Calculated properties

When polar orthorhombic (Pca21) Hf0.5Zr0.5O2 with Fe on 18.8% of the cation sites and compensating vacancies on 4.69% of the O sites (stress-free, one quasi-random Hf13Zr13Fe6O61 cell, uniform polarization reversal with oxygen crossing the cation planes, through Pbcm) is calculated with r2SCAN+rVV10 (remark: an electronic state is unsure), the average displacement of the anions with respect to the cations is 0.774 Å and the effective charge per anion over the polarisation reversal path is -2.02 e.
When a substitutional Ru impurity at the Al site (Ru_{Al}) in YAG (YAG) (space group Ia-3d, No. 230) (on the 16a site with 6 O neighbours at a mean 1.92 Å) is calculated with DD-RSH-CAM, the zero-phonon line (ZPL) for electron capture at q = +1 is 4.12 eV, the lattice reorganization energy λ (e⁻ capture, initial q = +1) is 1.06 eV, the mean phonon energy ħω for electron capture at q = +1 is 87 meV, the lower bound on the Huang–Rhys factor S for electron capture in charge state +1 is 12.1, the classical nonradiative multiphonon (NMP) barrier for electron capture in charge state +1 is 2.23 eV and the luminescence peak if a centre of charge +1 captures an electron radiatively is 3.07 eV.
When Pt on Si's site in α-quartz SiO2 (space group P3221) (charge +1, spin 1/2, about C2 symmetry, nucleus: O with 1 Si at 1.68 Å and 1 Pt at 1.83 Å, 1.83 Å from the atom with the most spin, mean of 2 alike) is calculated with DD-PBE0 on HSE06 geometries (remark: the ground state is unsure), the ¹⁷O hyperfine coupling (Axx + Ayy + Azz)/3 is 2.28 MHz, the anisotropic ¹⁷O hyperfine coupling constant b (A∥ = a + 2b) is -25.9 MHz, the quadrupolar coupling constant χ of oxygen-17 is -7.71 MHz and the site spin magnetisation (Voronoi-cell integration) is 0.054 electrons.
We ran scalar-relativistic r2SCAN on an isolated pair of neutral Ar and Sr atoms (lowest electronic state found, positive if the Sr end is positive) and found that its net electric dipole at a pair distance of 3.25 Å is -2.10 D, its net electric dipole at a pair distance of 3.5 Å is -1.65 D, its net electric dipole at a pair distance of 3.75 Å is -1.22 D and its net electric dipole at a pair distance of 4 Å is -0.85 D.